Simulation summary

formula & symmetry & system & theory & theoretical direct gap Eg,dir [eV] \\
\hline
Mg2CdZn2Se5 & No. 44 & (100) face, slab thickness = 4.1 Å & DFT-LDA & 2.639 \\